P5 Se1 Y6 [C2/m] | r2SCAN | compression modulus 90 GPa